1. Si(100)-(2×1), with one F on each dimer atom, C atom (in C2H6N; bonded to 3 H and N; one of 2 alike) of reacted HfCp(NMe2)3 (split into C9H17FHfN2 (with F from the slab, with no bond to the surface) and C2H6N (on Si)), coverage 0.85 per nm²: r2SCAN on r2SCAN+rVV10 geometries (remark: other products may be lower) Bader charge of C (ground state) 0.41 e, Bader charge of C (with the core hole, counting its charge) -0.77 e, adsorbate's gain of Bader electrons with the core hole (which overstates the charge transfer) 0.16, range of the initial-state C 1s shifts over the like atoms (highest less lowest) 0.05 eV
2. N-incorporated SiO2 on the polar surfaces of 4H-SiC, C dangling bond (backed by three Si) with added F (charge 0; 0.2 Å into the 4H-SiC from the interface at the C face (000-1) of 4H-SiC; nearest its centre are C at 0.7 Å, F at 0.7 Å and Si at 2.1 Å) in a stack: PBEsol on HSE06 geometries (remark: atoms' shifts narrowly missed their lab check; one small model of the interface) initial-state O 1s binding-energy shift caused by the defect (one atom 2.9 Å from the defect's centre, the higher in value of 2 sorts there) -0.05 eV, initial-state Si 2p binding-energy shift caused by the defect (one atom 3.0 Å from the defect's centre) -0.07 eV, initial-state N 1s binding-energy shift caused by the defect (one atom 3.1 Å from the defect's centre) 0.04 eV, initial-state C 1s binding-energy shift caused by the defect (one atom 3.1 Å from the defect's centre) 0.04 eV, initial-state Si 2p binding-energy shift caused by the defect (one atom 3.1 Å from the defect's centre) -0.11 eV, initial-state O 1s binding-energy shift caused by the defect (one atom 3.2 Å from the defect's centre) -0.04 eV
3. amorphous 1:3:6 indium-gallium-zinc oxide, O atom (bonded to 1 Ga and 3 Zn; 1.82 Å from the defect) at an O vacancy with one H 3.7 Å away (charge -1; as H on metal; the missing O was bonded to 1 Ga and 3 Zn; the metals nearest to the vacant site are Ga at 1.3 Å, Ga at 1.7 Å, Zn at 2.3 Å, Zn at 3.3 Å and Zn at 3.4 Å): DFT (r2SCAN) (remark: such values missed their lab check; a learned potential made the glass; metals trap two of the electrons, and in HSE06 such forms are almost never as stable as charge +1; the sign means little, as η is near 1) quadrupole coupling C_Q of ¹⁷O 2.62 MHz, field-gradient asymmetry η 0.93
4. H/Ge(100)-(2×1) with H-Ge-Ge-H dimers, etch step (*Ge)2(*GeH)Ge• + CH3F(g) → (*Ge)2(*GeH)GeF + CH3(g) (the dangling bond taking F from CH3F), 1.28 nm² surface cell: r2SCAN+rVV10 (remark: its k-points omit Γ, so the gap may be too wide) lowest unoccupied level of the slab (after the step, with any gaseous product gone, relative to vacuum) -3.83 eV
5. α-alumina (R-3c), Ge_Al-Y_Al associate, charge 0, spin 1/2, about C3 symmetry, nucleus: O with 4 Al at 1.86 to 2.00 Å, 4.73 Å from the atom with the most spin, mean of 3 alike: hybrid DFT (HSE06) (remark: this charge is never the stable one) isotropic ¹⁷O hyperfine coupling a -4.07 MHz, axial ¹⁷O hyperfine coupling b (A∥ = a + 2b) -0.59 MHz, quadrupole coupling eQVzz/h of ¹⁷O 2.53 MHz, field-gradient asymmetry η 0.39, net spin on the atom (in its Voronoi cell) 0.004 electrons, net p spin on the atom (in its PAW sphere) 0.002 electrons
6. (001)-oriented fluorinated monoclinic HfO2 with 7.6 bridging F per nm², recoil ejection of F from the surface, θ = 50° from the outward normal, φ random over open azimuths, highest atom F with 2 F-Hf surface bonds, 1.06 nm² cell, T = 0 K: HSE06 on r2SCAN geometries (remark: not checked against measurements) frozen-atom removal energy (to take neutral F far away with every atom frozen) 7.09 eV
7. amorphous 1:4:1 indium-gallium-zinc oxide, no defects: DFT (r2SCAN) (remark: such values missed their lab check; a learned potential made the glass) mean size of the quadrupole coupling C_Q of ¹⁷O (mean over 8 quenched samples) 4.56 MHz, mean size of the quadrupole coupling C_Q of ¹⁷O (lowest of 8 quenched samples) 4.30 MHz, mean size of the quadrupole coupling C_Q of ¹⁷O (highest of 8 quenched samples) 4.87 MHz, scatter (1σ) of the mean size of the quadrupole coupling C_Q of ¹⁷O (over 8 quenched samples) 0.18 MHz, mean size of the quadrupole coupling C_Q of ⁶⁷Zn (mean over 8 quenched samples) 23.1 MHz, mean size of the quadrupole coupling C_Q of ⁶⁷Zn (lowest of 8 quenched samples) 18.5 MHz
8. neutral Lu atom interacting with a neutral Ta atom in vacuum, lowest state found, referenced to the free atoms: scalar-relativistic LDA (remark: not checked against measurements; lacks spin-orbit coupling, which matters here) interaction energy (1.8 Å apart) 1.923 eV, interaction energy (2 Å apart) -1.385 eV, interaction energy (2.2 Å apart) -2.452 eV
9. clean (111) surface of iridium, surface Ir atom (bonded to 9 Ir, and to 2 C of the adsorbate; 0.2 Å above the adsorbate-free surface's top heavy atom; one of 2 alike) beside the adsorbed product of the step Ru(EtCp)2 → Ru(EtCp)* + EtCp*, θ = 0.98 nm⁻²: r2SCAN ΔSCF on r2SCAN+rVV10 geometries (remark: its lab check passed, but had no case like this; the product may have lower forms) core-level Ir 4f7/2 binding energy (from the Fermi level, calibrated to one measured line) 60.62 eV, core-level Ir 4f7/2 binding-energy shift (relative to the substrate's own line) -0.19 eV, initial-state part of the Ir 4f7/2 shift (relative to the substrate's own line) -0.38 eV, final-state (screening) part of the Ir 4f7/2 shift (relative to the substrate's own line) 0.19 eV
10. the reaction HI* + O* → OH* + I* on Al-terminated NiAl(100): rev-vdW-DF2 (remark: this method missed its lab check; probably too high; no saddle, as the path falls straight to the products; the top lies below the separated reactants or products) energy of the proposed path's top above the separately adsorbed reactants -0.18 eV
11. amorphous 2:1:2 indium-gallium-zinc oxide, Zn atom (bonded to 5 O; 3.06 Å from the defect) at interstitial H (charge -1; as H on metal; nearest metals Ga at 1.6 Å, Ga at 1.9 Å, Zn at 3.1 Å, In at 3.1 Å and Ga at 3.4 Å): DFT (r2SCAN) (remark: such values missed their lab check; a learned potential made the glass; usually not the lowest form at this charge; includes a lasting rearrangement of the glass) quadrupole coupling C_Q of ⁶⁷Zn -27.7 MHz, field-gradient asymmetry η 0.22
12. BP (F-43m) with Ge on 1.56% of the B sites (6.7×10²⁰ cm⁻³), periodic array of neutral dopants, at the undoped r2SCAN lattice, no spin-orbit coupling: TASK on r2SCAN geometries (remark: not checked against measurements) Fermi level above the conduction band edge (undoped host with as many electrons in rigid bands) 0.199 eV, density of states at the Fermi level (undoped host with as many electrons in rigid bands) 4.9e+21 per eV per cm³
13. 4H-silicon carbide (P6_3mc), Sc_Si-O_i associate, 4H polytype, charge 0, spin 1/2, on the quasi-cubic site of Si, about Cs symmetry, nucleus: C with 1 O at 1.36 Å, 2 Si at 1.83 Å and 1 Sc at 2.42 Å, with the most spin: r2SCAN on HSE06 geometries net spin on the atom (in its Voronoi cell) 0.610 electrons
14. amorphous In-Zn oxide (In:Zn = 1:2), O atom (bonded to 3 In and 1 Zn; 3.78 Å from the defect) at an O vacancy (charge +2; the missing O was bonded to 2 In and 2 Zn; nearest metals Zn at 2.1 Å, Zn at 2.3 Å, In at 2.4 Å, In at 2.4 Å and Zn at 2.8 Å): DFT (r2SCAN) (remark: such values missed their lab check; a learned potential made the glass; includes a lasting rearrangement of the glass; the sign means little, as η is near 1) quadrupole coupling C_Q of ¹⁷O -2.69 MHz, field-gradient asymmetry η 0.98
15. Sn (I41/amd), white-tin-type structure, in shear on (010) along [001], other stresses relaxed: DFT (r2SCAN) (remark: so low a stress is rough, and there may be a later peak) true shear stress (at 1.4% shear strain) 0.39 GPa, true shear stress (at 3.5% shear strain) 0.93 GPa, true shear stress (at 5.2% shear strain) 1.30 GPa, true shear stress (at 6.1% shear strain) 1.43 GPa, true shear stress (at 7% shear strain) 1.49 GPa, true shear stress (at 7.4% shear strain) 1.48 GPa
16. the reaction NH3* → NH2* + H* on Ru(10-15) precovered with 1.8 (Cp) per nm², 1.69 nm² cell: harmonic transition-state theory on optB88-vdW//rev-vdW-DF2 (remark: the same calculation in rev-vdW-DF2 missed its lab check on clean surfaces' barriers) log10 of the forward rate constant in s⁻¹ (200 °C) 4.8, log10 of the forward rate constant in s⁻¹ (300 °C) 6.2, log10 of the forward rate constant in s⁻¹ (400 °C) 7.2, log10 of the backward rate constant in s⁻¹ (300 °C, per site at unit coverages) 0.0
17. gaseous Mg(EtCp)(OH), name: (ethylcyclopentadienyl)(hydroxo)magnesium: binary-encounter-Bethe (BEB) theory on Hartree-Fock orbitals with an ωB97M-V threshold (remark: not checked against measurements) total electron-impact ionization cross section at 70 eV 19.8 Å², total electron-impact ionization cross section at 100 eV 19.3 Å², total electron-impact ionization cross section at 200 eV 15.3 Å², total electron-impact ionization cross section at 500 eV 8.99 Å², total electron-impact ionization cross section at 1000 eV 5.45 Å²
18. aluminum nitride, O_N-Sc_Al associate, most stable configuration of each charge state: DD-r2SCAN (remark: not checked against measurements) lowest principal value of the elastic dipole (positive if it expands the crystal) (charge +1, Fermi level at the valence band top) 4.8 eV, middle principal value of the elastic dipole (positive if it expands the crystal) (charge +1, Fermi level at the valence band top) 7.4 eV, highest principal value of the elastic dipole (positive if it expands the crystal) (charge +1, Fermi level at the valence band top) 10.1 eV
19. Ga2O3 with an amorphous structure, O atom (bonded to 3 Ga; 2.50 Å from the defect) at an O vacancy (charge 0; the missing O was bonded to 3 Ga; nearest metals Ga at 1.4 Å, Ga at 1.5 Å, Ga at 2.3 Å, Ga at 3.3 Å and Ga at 3.3 Å): LAK on r2SCAN geometries (remark: such values missed their lab check; a learned potential made the glass) quadrupole coupling C_Q of ¹⁷O -4.36 MHz
20. amorphous 4:1:1 indium-gallium-zinc oxide, O atom (bonded to 3 In and 1 Ga; 2.65 Å from the defect) at interstitial H (charge -1; as H on metal; nearest metals Ga at 1.6 Å, In at 2.0 Å, In at 3.1 Å, In at 3.3 Å and In at 3.4 Å): LAK on r2SCAN geometries (remark: such values missed their lab check; a learned potential made the glass; usually not the lowest form at this charge; includes a lasting rearrangement of the glass) quadrupole coupling C_Q of ¹⁷O -2.40 MHz
21. Cl loss from SiH2Cl2* to give SiH2Cl* and Cl* on the Si-terminated (110) facet of Mo3Si already carrying 8.9 Si adatoms per nm², surface cell area 1.35 nm²: optB88-vdW//rev-vdW-DF2 (remark: the same calculation in rev-vdW-DF2 missed its lab check on clean surfaces' barriers; it binds differently on the clean surface) energy of the transition state less that on the clean surface, both relative to the gas 1.25 eV
22. gaseous CF3I, name: trifluoroiodomethane: binary-encounter-Bethe (BEB) theory on G0W0 levels//ωB97X-D3(BJ) (remark: not checked against measurements) total electron-impact ionization cross section at 100 eV 9.45 Å², total electron-impact ionization cross section at 200 eV 7.97 Å², total electron-impact ionization cross section at 500 eV 4.97 Å², total electron-impact ionization cross section at 1000 eV 3.09 Å²
23. freestanding (100)-oriented HfO2 thin film 6 cation layers thick, cut from the ferroelectric orthorhombic Pca2_1 phase, polar axis along c, 1×2 supercell, clean surfaces, 2 Sm substituting for Hf in the outermost cation layer, 1 O vacancy, both per 51 Å² supercell: r2SCAN on r2SCAN+rVV10 geometries (remark: the same calculation in r2SCAN+rVV10 missed its lab check; the doped film is only metastable; the doped film is only metastable with the dopants in the middle; includes a rearrangement of a face with the dopants in the middle) segregation energy from the film's middle (negative if favorable) -0.830 eV per Sm
24. hydroxylated (111)-oriented slab of bixbyite In2O3 with 3.4 bridged OH groups per nm², surface In atom (bonded to 5 O; 1.5 Å below the adsorbate-free surface's top heavy atom) beside reacted Hf(NEtMe)4 (turned into C12H33HfN4 (with H from the slab, on O)), θ = 0.56 nm⁻²: r2SCAN on r2SCAN+rVV10 geometries (remark: other products may be lower) Bader charge of In (ground state) 1.86 e